First-principles data

According to r2SCAN+rVV10, a tetragonal Cu2ZnGeS4(001)/ferroelectric orthorhombic HfO2(100) junction has a work of separation of 0.923 J/m², a shortest interfacial contact distance of 2.01 Å and an interface dipole barrier of -0.0318 eV.

According to r2SCAN+rVV10, a tetragonal ZnF2(110)/cubic CdTe(100) junction, fit 2 has a work of separation of 0.646 J/m², a shortest interfacial contact distance of 2.30 Å and an interface dipole barrier of 0.0122 eV.

At the r2SCAN+rVV10 level, Fd-3m LiGa(111) on Im-3m Li(111) shows a work of separation of 1.16 J/m², a shortest interfacial contact distance of 2.55 Å and a contact potential difference V_CPD of 0.0801 eV.

According to r2SCAN+rVV10, a tetragonal Cu2CdSnS4(001)/tetragonal Bi2OS2(001) junction has a work of separation of 0.502 J/m², a shortest interfacial contact distance of 2.32 Å and an interface dipole barrier of 0.572 eV.